Simulation summary

initially bare Al(111), then modified (added Cl: 7.3 per nm²), recoil ejection of Cl from the surface, kick along the outward normal to the Cl atom, which has 1 Cl-Al bond to the surface and is outermost, 0.83 nm² cell at 0 K, one trajectory after a recoil of 6.661 eV
functional: r2SCAN molecular dynamics
ΔPE at 9.02 fs: 1.08 eV
ΔPE at 19.54 fs: 2.46 eV
ΔPE at 32.09 fs: 3.54 eV
ΔPE at 44.57 fs: 4.20 eV
ΔPE at 62.09 fs: 4.69 eV
ΔPE at 78.56 fs: 4.90 eV

m-HfO$_{2}$(001), bare and reconstructed, then with O replaced by 2 F at 2.8 per nm², recoil ejection of HfF3 from the surface, kick along the outward normal to the group HfF3 as a whole with ligands that it shared with its neighbours, which has 4 Hf-O and 3 F-Hf bonds to the surface and whose Hf lies 1.60 Å below the highest atom, 1.06 nm² cell at 0 K, one trajectory after a recoil of 30.52 eV
functional: r2SCAN molecular dynamics
ΔPE at 92.49 fs: 14.27 eV
ΔPE at 109.76 fs: 15.58 eV
ΔPE at 129.3 fs: 16.68 eV
ΔPE at 148.64 fs: 18.09 eV
ΔPE at 173.13 fs: 19.05 eV
ΔPE at 197.13 fs: 19.44 eV

hydroxylated anatase TiO2(001), with 4.7 terminal OH per nm², recoil ejection of OH from the surface, kick along the outward normal to the group OH as a whole, which has 1 O-Ti bond to the surface and whose O lies 0.75 Å below the highest atom, 1.28 nm² cell at 0 K, one trajectory after a recoil of 5.724 eV
functional: r2SCAN molecular dynamics
ΔPE at 6.93 fs: 1.17 eV
ΔPE at 15.15 fs: 2.55 eV
ΔPE at 24.15 fs: 3.64 eV
ΔPE at 37.65 fs: 4.45 eV
ΔPE at 54.15 fs: 4.78 eV

freestanding graphene, one impact of a neutral 15 eV Ar atom, incident along the normal, aimed at a point 0.1 Å from the highest C atom, on a line that passes 0.10 Å from C at the top and 1.36 Å from C at the top, slab at 0 K, depths below the host's highest atom, negative above it
functional: r2SCAN molecular dynamics
remark: one trajectory, not a mean
ΔPE at 1.3 fs: -0.03 eV
ΔPE at 8.9 fs: 0.18 eV
ΔPE at 16.8 fs: 2.00 eV
ΔPE at 28.6 fs: 8.46 eV
ΔPE at 70.2 fs: 6.36 eV
ΔPE at 98.8 fs: 6.49 eV

monolayer MoS$_{2}$ containing O_S substitutional defects at 0.7 nm⁻², recoil ejection of MoO from the surface, kick along the outward normal to the group MoO as a whole with ligands that it shared with its neighbours, which has 5 Mo-S and 2 O-Mo bonds to the surface and whose Mo lies 1.63 Å below the highest atom, 1.40 nm² cell at 0 K, one trajectory after a recoil of 19.47 eV
functional: r2SCAN molecular dynamics
ΔPE at 98.91 fs: 11.45 eV
ΔPE at 118.22 fs: 13.43 eV
ΔPE at 140.23 fs: 14.64 eV
ΔPE at 166.65 fs: 14.92 eV
ΔPE at 199.31 fs: 14.63 eV
ΔPE at 238.52 fs: 14.95 eV

rearranged form of amorphous InGaZnO4 with OH, then modified (OH replaced by Cl: 5.2 per nm²), recoil ejection of GaCl from the surface, kick along the outward normal to the group GaCl as a whole with ligands that it shared with its neighbours, which has 3 Ga-O and 1 Cl-In bonds to the surface and whose Ga lies 3.27 Å below the highest atom, 1.16 nm² cell at 0 K, one trajectory after a recoil of 15.49 eV
functional: r2SCAN molecular dynamics
remark: a learned potential made the glass
ΔPE at 10.3 fs: 1.58 eV
ΔPE at 20.8 fs: 4.11 eV
ΔPE at 32.8 fs: 6.61 eV
ΔPE at 46.3 fs: 7.80 eV
ΔPE at 61.3 fs: 8.48 eV
ΔPE at 79.3 fs: 9.10 eV

H-capped Si$_{0.5}$Ge$_{0.5}$(100)-(2×1) surface (one H per dimer atom) in which 1.6 H per nm² have been exchanged for Cl, recoil ejection of SiCl from the surface, kick along the outward normal to the group SiCl as a whole, which has 3 Si-Ge bonds to the surface and whose Si lies 1.94 Å below the highest atom, 1.22 nm² cell at 0 K, one trajectory after a recoil of 8.05 eV
functional: r2SCAN molecular dynamics
ΔPE at 10.32 fs: 0.87 eV
ΔPE at 23.74 fs: 2.80 eV
ΔPE at 36.57 fs: 4.24 eV
ΔPE at 54.17 fs: 5.18 eV
ΔPE at 73.97 fs: 5.50 eV
ΔPE at 98.17 fs: 5.83 eV

fluorinated α-Al2O3(0001), with 15.3 bridging F per nm², then modified (O replaced by 2 F: 0.7 per nm²), recoil ejection of AlF from the surface, kick along the outward normal to the group AlF as a whole, which has 3 Al-F bonds to the surface and whose Al lies 1.63 Å below the highest atom, 1.37 nm² cell at 0 K, one trajectory after a recoil of 17.78 eV
functional: r2SCAN molecular dynamics
ΔPE at 77.67 fs: 14.82 eV
ΔPE at 104.21 fs: 13.84 eV

(0001) face of α-quartz SiO$_{2}$ bearing 9.7 geminal Si–OH per nm², after 2.8 HF per nm² were added, one impact of a neutral 25 eV Ar atom, incident along the normal, aimed at a point 0.1 Å from the highest Si atom, on a line that passes 1.57 Å from H 1.6 Å above the top and 1.78 Å from O 1.6 Å above the top, slab at 0 K, depths below the host's highest atom, negative above it
functional: r2SCAN molecular dynamics
remark: the total energy wasn't well conserved; one trajectory, not a mean
ΔPE at 392.4 fs: 7.58 eV
ΔPE at 554.4 fs: 4.57 eV

(100)-oriented Si slab with a 2×1 reconstruction and every dimer atom singly terminated by Cl, one impact of a neutral 5 eV F atom, incident along the normal, on a line that passes 1.91 Å from Si 1.2 Å below the top and 0.14 Å from Si 2.5 Å below the top, slab at 0 K, depths below the host's highest atom, negative above it
functional: r2SCAN molecular dynamics
remark: the total energy wasn't well conserved; one trajectory, not a mean
ΔPE at 1.2 fs: -0.46 eV
ΔPE at 9.7 fs: -0.47 eV
ΔPE at 18.1 fs: -0.46 eV
ΔPE at 26.6 fs: -0.50 eV
ΔPE at 34.9 fs: -0.78 eV
ΔPE at 42.9 fs: -1.54 eV

initially bare Mo(110), then modified (added S: 4.8 per nm²), recoil ejection of MoS from the surface, kick along the outward normal to the group MoS as a whole with ligands that it shared with its neighbours, which has 10 Mo-Mo, 1 Mo-S and 2 S-Mo bonds to the surface and whose Mo lies 1.74 Å below the highest atom, 0.84 nm² cell at 0 K, one trajectory after a recoil of 11.47 eV
functional: r2SCAN molecular dynamics
ΔPE at 131.94 fs: 8.86 eV
ΔPE at 166.96 fs: 9.36 eV
ΔPE at 208.21 fs: 9.10 eV

AlN(0001) with every top Al capped, three quarters by NH$_{2}$ and one quarter by NH$_{3}$, one impact of a neutral 50 eV Ar atom, incident along the normal, on a line that passes 0.88 Å from H 0.5 Å above the top and 0.77 Å from H 0.3 Å above the top, slab at 0 K, depths below the host's highest atom, negative above it
functional: r2SCAN molecular dynamics
remark: one trajectory, not a mean
ΔPE at 250.6 fs: 23.69 eV
ΔPE at 290.9 fs: 18.43 eV

Br-modified Ge(100) (3.1 Br atoms/nm² added to the clean p(2×2) buckled-dimer surface), recoil ejection of Br from the surface, kick along the outward normal to the Br atom, which has 1 Br-Ge bond to the surface and is outermost, 1.28 nm² cell at 0 K, one trajectory after a recoil of 3.893 eV
functional: r2SCAN molecular dynamics
ΔPE at 17.31 fs: 0.68 eV
ΔPE at 38.36 fs: 1.58 eV
ΔPE at 64.44 fs: 2.32 eV
ΔPE at 97.89 fs: 2.85 eV
ΔPE at 133.89 fs: 2.98 eV

bare W(110), one impact of a neutral 5 eV H atom, incident along the normal, on a line that passes 0.87 Å from W at the top and 0.84 Å from W 2.1 Å below the top, slab at 0 K, depths below the host's highest atom, negative above it
functional: r2SCAN molecular dynamics
remark: one trajectory, not a mean; leaves out the loss to the electrons, which may be larger
ΔPE at 81.6 fs: 0.10 eV

F-modified TiN(100) (N → 3 F, 2.8 per nm²), initially bare, recoil ejection of F from the surface, kick along the outward normal to the F atom, which has 4 F-Ti bonds to the surface and lies 2.13 Å below the highest atom, 0.71 nm² cell at 0 K, one trajectory after a recoil of 7.93 eV
functional: r2SCAN molecular dynamics
remark: the fragment may still share charge with the slab where its flight was stopped
ΔPE at 54.36 fs: 5.09 eV
ΔPE at 65.52 fs: 5.34 eV

reconstructed adsorbate-free β-Si$_{3}$N$_{4}$(0001), one impact of a neutral 25 eV Ar atom, incident along the normal, aimed at a point 0.1 Å from the highest atom, which is N, on a line that passes 0.10 Å from N at the top and 1.47 Å from Si 0.6 Å below the top, slab at 0 K, depths below the host's highest atom, negative above it
functional: r2SCAN molecular dynamics
remark: one trajectory, not a mean
ΔPE at 359.7 fs: 8.31 eV
ΔPE at 526.2 fs: 3.94 eV